rev-vdW-DF2 gives tantalum titanium niobium silicide (TaTiNb4Si4) (P4/m) ((001) plane strained biaxially by -0.5%) a N(E) within ~0.2 eV of EF of 0.539 states/eV per atom.